Simulation summary

We ran DFT-PBEsol on Cl₃LiMn (R-3) and found that its compression modulus is 35 GPa. We ran PET-OMat-S+D3(BJ) (machine-learned potential) on AgBaBiTe₃ (P2₁/m) and found that its compression modulus is 32 GPa.